Simulation summary

Cs3Rb2NpO6 (space group C2/m) was studied in r2SCAN shifted to the HSE06 gap+SOC, where its refractive index for 589 nm light polarised parallel to the a-axis equals 1.86, its real part of the refractive index for E ∥ b at 589 nm equals 1.87 and its refractive index along c* at a wavelength of 589 nm equals 1.90.

Ca5CoO6 (space group C2/m) was studied in r2SCAN+U, where its average Ca Bader charge equals 1.52 e, its average Co Bader charge equals 1.30 e and its average O Bader charge equals -1.48 e.

Rb4CaPu3O12 (space group Im-3m) was studied in r2SCAN, where its total magnetic moment per atom equals 0.3 μB per atom.

TaNb14V (space group P4/mmm) was studied in r2SCAN, where its computed energy band gap equals 0.0 eV.